{"compound": "alpha-cristobalite SiO₂ (101) surface, single silanol coverage 4.9 /nm²", "system": "reaction O-H* + AlEt3 → O-AlEt2* + C2H6 (first ligand exchange), surface supercell of 1.63 nm²", "method": "r2SCAN+rVV10", "length of the new Al-O bond in the product [Å]": 1.71}